Computed values

Q: What does PET-MAD-S 1.6 (machine-learned potential) give for Au2ZnAt4 in I-42m?
A: The formation energy is -0.24 eV per atom.

Task: estimate the HSE06 hybrid DFT result for Zr3TiN4 in I4/mmm (remark: doubtful: it includes the strain energy of another functional's geometry).
Answer: formation energy -1.79 eV per atom

Task: estimate the DFT (PBEsol) result for Cd4Sn3GeAs8 in C2.
Answer: formation energy -0.08 eV per atom

Task: estimate the vdW-DF-C09 result for Sr3Pb5O8 in Cm (remark: doubtful: it includes the strain energy of another functional's geometry).
Answer: formation energy -1.91 eV per atom

Task: estimate the PET-OMat-S (machine-learned potential) result for Sc2ZrNiCu2AlGa2 in Amm2.
Answer: formation energy -0.53 eV per atom

Q: What does r2SCAN+rVV10 give for NbWO5 in P4/nmm (remark: doubtful: it includes the strain energy of another functional's geometry)?
A: The formation energy is -2.41 eV per atom.

Q: What does r2SCAN+SOC give for Hg3STe2 in Cmc21 (remark: doubtful: it includes the strain energy of another functional's geometry)?
A: The formation energy is -0.22 eV per atom.

Task: estimate the r2SCAN meta-GGA result for Mn2CoBi3S6 in C2/m (remark: doubtful).
Answer: formation energy -0.55 eV per atom

Q: What does r2SCAN meta-GGA give for a 2D sheet of Zr2Sn3S5Se5 in Cm (1-layer slab) (remark: doubtful: it includes the strain energy of another functional's geometry)?
A: The formation energy is -0.90 eV per atom.

Q: What does SOGGA give for a 2D sheet of Ta2AgF12 in P-1 (1-layer slab) (remark: doubtful: it includes the strain energy of another functional's geometry)?
A: The formation energy is -2.73 eV per atom.

Task: estimate the MS-PBEl result for ZrRu2Ge2 in I4/mmm.
Answer: formation energy -0.53 eV per atom

Q: What does DFT (PBEsol) give for MgZn3SSe3 in Cm?
A: The formation energy is -0.84 eV per atom.

Q: What does r2SCAN meta-GGA give for V5Al in Cmmm?
A: The formation energy is -0.13 eV per atom.

Task: estimate the HSE06 hybrid DFT result for Sc2Ni2Si in C2/c (remark: doubtful: it includes the strain energy of another functional's geometry).
Answer: formation energy -0.75 eV per atom

Q: What does WC give for La3Al2Sn2 in Immm (remark: doubtful: it includes the strain energy of another functional's geometry)?
A: The formation energy is -0.65 eV per atom.

Q: What does DFT (PBEsol) give for InAl2N3 in Cm?
A: The formation energy is -0.94 eV per atom.

Q: What does HSE06 hybrid DFT give for Mg3RhPt2In3 in P-62m (remark: doubtful: it includes the strain energy of another functional's geometry)?
A: The formation energy is -0.64 eV per atom.

Task: estimate the HSE06 hybrid DFT result for Hf2ZnSi in P2_1/m (remark: doubtful: it includes the strain energy of another functional's geometry).
Answer: formation energy -0.57 eV per atom

Task: estimate the HSE06 hybrid DFT result for WMo2Al8 in C2/m (remark: doubtful: it includes the strain energy of another functional's geometry).
Answer: formation energy -0.34 eV per atom

Task: estimate the HSE06 hybrid DFT result for Fe4As4Te3Se in P1.
Answer: formation energy -0.01 eV per atom

Q: What does HSE06 hybrid DFT give for W2Al3Ge in Amm2 (remark: doubtful: it includes the strain energy of another functional's geometry)?
A: The formation energy is 0.03 eV per atom.

Task: estimate the r2SCAN meta-GGA result for Mn4Pd5Ag in P4/mmm (remark: not the ground state).
Answer: formation energy -0.42 eV per atom

Task: estimate the r2SCAN meta-GGA result for Zn2AlNO2 in Cmc21.
Answer: formation energy -1.69 eV per atom

Q: What does PET-OMAD-S+D3(BJ) (machine-learned potential) give for Hf3TiS2Se6 in C2?
A: The formation energy is -1.34 eV per atom.